Calculated properties

* Y10Ga3Bi3 [P-62m], neutral Ar interstitial, 32-atom cell: BEEF-vdW density of states within about 0.4 eV of the Fermi level 0.784 states/eV per atom